Calculated properties

We ran rev-vdW-DF2 on WMoO6 (space group Pm) and found that its shortest bond length from W to its first coordination sphere is 1.713 Å and its longest center-to-vertex distance in the W coordination polyhedron is 2.037 Å.

When TaW5Mo2 (space group Pm) is calculated with PBEsol, the shortest bond length from W to its first coordination sphere is 2.703 Å and the longest center-to-vertex distance in the W coordination polyhedron is 2.777 Å.

We ran PBE on WO3 (space group P4/nmm) (-1% biaxial strain in the (110) plane) (remark: doubtful) and found that its shortest bond length from W to its first coordination sphere is 1.753 Å.

When monoclinic WVO4 (space group P21/c, monoclinic) is calculated with PBE, the shortest bond length from W to its first coordination sphere is 1.950 Å and the longest center-to-vertex distance in the W coordination polyhedron is 1.985 Å.

We ran PBE on monoclinic SnWO5 (space group Pm, monoclinic) and found that its shortest bond length from W to its first coordination sphere is 1.806 Å and its longest center-to-vertex distance in the W coordination polyhedron is 2.075 Å.

We ran PBE+D3(BJ) on monoclinic ordered W0.5Mo0.5Se0.25Te1.75 (space group Pm, monoclinic) and found that its shortest bond length from W to its first coordination sphere is 2.529 Å and its longest center-to-vertex distance in the W coordination polyhedron is 2.853 Å.

When WMoC2O2 (space group Cm) is calculated with PBE+D3(BJ), the shortest bond length from W to its first coordination sphere is 2.093 Å and the longest center-to-vertex distance in the W coordination polyhedron is 2.127 Å.

We ran PBEsol on monoclinic TaWC2 (space group C2/m, monoclinic) and found that its shortest bond length from W to its first coordination sphere is 2.145 Å and its longest center-to-vertex distance in the W coordination polyhedron is 2.267 Å.

When monoclinic HfWO4 (space group Pc, monoclinic) is calculated with PBEsol, the shortest bond length from W to its first coordination sphere is 1.977 Å and the longest center-to-vertex distance in the W coordination polyhedron is 2.161 Å.

When monoclinic LiInW2O8 (space group C2/c, monoclinic) is calculated with PBEsol, the shortest bond length from W to its first coordination sphere is 1.796 Å and the longest center-to-vertex distance in the W coordination polyhedron is 2.167 Å.

When monoclinic ordered WS1.25Te0.75 (space group Pm, monoclinic) is calculated with PBE+D3(BJ), the shortest bond length from W to its first coordination sphere is 2.389 Å and the longest center-to-vertex distance in the W coordination polyhedron is 2.718 Å.

When monoclinic ordered W0.5Mo0.5 (space group C2/m, monoclinic) is calculated with PBEsol, the shortest bond length from W to its first coordination sphere is 2.714 Å and the longest center-to-vertex distance in the W coordination polyhedron is 2.727 Å.

When monoclinic W3Re (space group P2/m, monoclinic) is calculated with PBEsol, the shortest bond length from W to its first coordination sphere is 2.701 Å and the longest center-to-vertex distance in the W coordination polyhedron is 2.723 Å.

When monoclinic ordered Mo0.5W0.5Te2 (space group C2/m, monoclinic) is calculated with rev-vdW-DF2, the shortest bond length from W to its first coordination sphere is 2.733 Å and the longest center-to-vertex distance in the W coordination polyhedron is 2.737 Å.

When monoclinic ordered W0.5Mo0.5SSe (space group Pm, monoclinic) is calculated with r²SCAN+D3(BJ), the shortest bond length from W to its first coordination sphere is 2.400 Å and the longest center-to-vertex distance in the W coordination polyhedron is 2.526 Å.

When monoclinic Hf2WTiO8 (space group Pm, monoclinic) is calculated with PBEsol, the shortest bond length from W to its first coordination sphere is 1.898 Å and the longest center-to-vertex distance in the W coordination polyhedron is 2.044 Å.

When NbWMoS6 (space group Cm) is calculated with PBE+D3(BJ), the shortest bond length from W to its first coordination sphere is 2.392 Å and the longest center-to-vertex distance in the W coordination polyhedron is 2.416 Å.